DFT results

| compound | space group | theory | result |
|---|---|---|---|
| LaPoCl | No. 129 | r²SCAN + spin-orbit coupling | SOC-induced valence-band spin splitting 0.00 meV; valence-band spin-splitting constant 0.00 eV Å; SOC-induced conduction-band spin splitting 0.00 meV; spin-splitting parameter α of the conduction band 0.00 eV Å |
| Ag4SiS4 | C2 | r²SCAN + spin-orbit coupling | SOC-induced valence-band spin splitting 12 meV; SOC-induced conduction-band spin splitting 0.00 meV |
| NaGa(TeO3)2 | No. 61 | r²SCAN + spin-orbit coupling | SOC-induced valence-band spin splitting 0.00 meV; valence-band spin-splitting constant 0.00 eV Å; SOC-induced conduction-band spin splitting 0.00 meV; spin-splitting parameter α of the conduction band 0.00 eV Å |
| Li2CdZnF6 | R3 | r²SCAN + spin-orbit coupling | SOC-induced valence-band spin splitting 12 meV; valence-band spin-splitting constant 0.11 eV Å; SOC-induced conduction-band spin splitting 0.00 meV |
| KAuTe2 | No. 127 | r²SCAN + spin-orbit coupling | SOC-induced valence-band spin splitting 0.00 meV; valence-band spin-splitting constant 0.00 eV Å; SOC-induced conduction-band spin splitting 0.00 meV; spin-splitting parameter α of the conduction band 0.00 eV Å |
| TlInSnBr6 | No. 149 | r²SCAN + spin-orbit coupling | SOC-induced valence-band spin splitting 33 meV; valence-band spin-splitting constant 0.22 eV Å; SOC-induced conduction-band spin splitting 150 meV |
| Ca3Cu2Zn2As4 | No. 164 | r²SCAN + spin-orbit coupling | SOC-induced valence-band spin splitting 0.00 meV; valence-band spin-splitting constant 0.00 eV Å; SOC-induced conduction-band spin splitting 0.00 meV; spin-splitting parameter α of the conduction band 0.00 eV Å |
| Rb2AgLuCl6 | No. 225 | r²SCAN + spin-orbit coupling | SOC-induced valence-band spin splitting 0.00 meV; valence-band spin-splitting constant 0.00 eV Å; SOC-induced conduction-band spin splitting 0.00 meV; spin-splitting parameter α of the conduction band 0.00 eV Å |
| Na4Sc3AlO8 | R-3m | r²SCAN + spin-orbit coupling | SOC-induced valence-band spin splitting 0.00 meV; valence-band spin-splitting constant 0.00 eV Å; SOC-induced conduction-band spin splitting 0.00 meV; spin-splitting parameter α of the conduction band 0.00 eV Å |
| FrCuMgSe2 | Cmme | r²SCAN + spin-orbit coupling | SOC-induced valence-band spin splitting 0.00 meV; valence-band spin-splitting constant 0.00 eV Å; SOC-induced conduction-band spin splitting 0.00 meV; spin-splitting parameter α of the conduction band 0.00 eV Å |
| C10H7Br3N2O | No. 2 | r²SCAN + spin-orbit coupling | SOC-induced valence-band spin splitting 0.00 meV; valence-band spin-splitting constant 0.00 eV Å; SOC-induced conduction-band spin splitting 0.00 meV; spin-splitting parameter α of the conduction band 0.00 eV Å |
| Ac2CdOsO8 | No. 2 | r²SCAN + spin-orbit coupling | SOC-induced valence-band spin splitting 0.00 meV; valence-band spin-splitting constant 0.00 eV Å; SOC-induced conduction-band spin splitting 0.00 meV; spin-splitting parameter α of the conduction band 0.00 eV Å |
| Y7O6F9 | No. 5 | r²SCAN + spin-orbit coupling | SOC-induced valence-band spin splitting 0.00 meV; SOC-induced conduction-band spin splitting 0.00 meV |
| C13H8Br2O | No. 37 | r²SCAN + spin-orbit coupling | SOC-induced valence-band spin splitting 0.00 meV; SOC-induced conduction-band spin splitting 0.00 meV |
| CaGaSiH | No. 156 | r²SCAN + spin-orbit coupling | SOC-induced valence-band spin splitting 0.00 meV; valence-band spin-splitting constant 0.07 eV Å; SOC-induced conduction-band spin splitting 0.00 meV; spin-splitting parameter α of the conduction band 0.18 eV Å |
| molybdenum sulfoselenide | No. 164 | r²SCAN + spin-orbit coupling | SOC-induced valence-band spin splitting 0.00 meV; valence-band spin-splitting constant 0.00 eV Å; SOC-induced conduction-band spin splitting 0.00 meV; spin-splitting parameter α of the conduction band 0.00 eV Å |
| TlBaAsS4 | No. 11 | r²SCAN + spin-orbit coupling | SOC-induced valence-band spin splitting 0.00 meV; valence-band spin-splitting constant 0.00 eV Å; SOC-induced conduction-band spin splitting 0.00 meV; spin-splitting parameter α of the conduction band 0.00 eV Å |
| K2H2Po | C2/c | r²SCAN + spin-orbit coupling | SOC-induced valence-band spin splitting 0.00 meV; valence-band spin-splitting constant 0.00 eV Å; SOC-induced conduction-band spin splitting 0.00 meV; spin-splitting parameter α of the conduction band 0.00 eV Å |
| GaSbS3 | No. 14 | r²SCAN + spin-orbit coupling | SOC-induced valence-band spin splitting 0.00 meV; valence-band spin-splitting constant 0.00 eV Å; SOC-induced conduction-band spin splitting 0.00 meV; spin-splitting parameter α of the conduction band 0.00 eV Å |
| Cd2SnO4 | Pbam | r²SCAN + spin-orbit coupling | SOC-induced valence-band spin splitting 0.00 meV; valence-band spin-splitting constant 0.00 eV Å; SOC-induced conduction-band spin splitting 0.00 meV; spin-splitting parameter α of the conduction band 0.00 eV Å |
| KLiS2O7 | P-1 | r²SCAN + spin-orbit coupling | SOC-induced valence-band spin splitting 0.00 meV; valence-band spin-splitting constant 0.00 eV Å; SOC-induced conduction-band spin splitting 0.00 meV; spin-splitting parameter α of the conduction band 0.00 eV Å |
| PdSiS3 | C2/m | r²SCAN + spin-orbit coupling | SOC-induced valence-band spin splitting 0.00 meV; valence-band spin-splitting constant 0.00 eV Å; SOC-induced conduction-band spin splitting 0.00 meV; spin-splitting parameter α of the conduction band 0.00 eV Å |
| Ag2VO3F | No. 14 | r²SCAN + spin-orbit coupling | SOC-induced valence-band spin splitting 0.00 meV; valence-band spin-splitting constant 0.00 eV Å; SOC-induced conduction-band spin splitting 0.00 meV; spin-splitting parameter α of the conduction band 0.00 eV Å |
| Ba3Sc2(PO4)4 | No. 14 | r²SCAN + spin-orbit coupling | SOC-induced valence-band spin splitting 0.00 meV; valence-band spin-splitting constant 0.00 eV Å; SOC-induced conduction-band spin splitting 0.00 meV; spin-splitting parameter α of the conduction band 0.00 eV Å |
| Li3PaBr2Cl6 | C2/m | r²SCAN + spin-orbit coupling | SOC-induced valence-band spin splitting 0.00 meV; valence-band spin-splitting constant 0.00 eV Å; SOC-induced conduction-band spin splitting 0.00 meV; spin-splitting parameter α of the conduction band 0.00 eV Å |
| VCl5 | P-1 | r²SCAN + spin-orbit coupling | SOC-induced valence-band spin splitting 0.00 meV; valence-band spin-splitting constant 0.00 eV Å; SOC-induced conduction-band spin splitting 0.00 meV; spin-splitting parameter α of the conduction band 0.00 eV Å |
| Ba2GeSe2S2 | No. 11 | r²SCAN + spin-orbit coupling | SOC-induced valence-band spin splitting 0.00 meV; valence-band spin-splitting constant 0.00 eV Å; SOC-induced conduction-band spin splitting 0.00 meV; spin-splitting parameter α of the conduction band 0.00 eV Å |
| K3ClF6 | No. 14 | r²SCAN + spin-orbit coupling | SOC-induced valence-band spin splitting 0.00 meV; valence-band spin-splitting constant 0.00 eV Å; SOC-induced conduction-band spin splitting 0.00 meV; spin-splitting parameter α of the conduction band 0.00 eV Å |
| NaH2As3O9 | No. 2 | r²SCAN + spin-orbit coupling | SOC-induced valence-band spin splitting 0.00 meV; valence-band spin-splitting constant 0.00 eV Å; SOC-induced conduction-band spin splitting 0.00 meV; spin-splitting parameter α of the conduction band 0.00 eV Å |
| silicon ditelluride | No. 72 | r²SCAN + spin-orbit coupling | SOC-induced valence-band spin splitting 0.00 meV; valence-band spin-splitting constant 0.00 eV Å; SOC-induced conduction-band spin splitting 0.00 meV; spin-splitting parameter α of the conduction band 0.00 eV Å |
| Cs3IO5 | No. 63 | r²SCAN + spin-orbit coupling | SOC-induced valence-band spin splitting 0.00 meV; valence-band spin-splitting constant 0.00 eV Å; SOC-induced conduction-band spin splitting 0.00 meV; spin-splitting parameter α of the conduction band 0.00 eV Å |
| Li6TlNbO6 | No. 166 | r²SCAN + spin-orbit coupling | SOC-induced valence-band spin splitting 0.00 meV; valence-band spin-splitting constant 0.00 eV Å; SOC-induced conduction-band spin splitting 0.00 meV; spin-splitting parameter α of the conduction band 0.00 eV Å |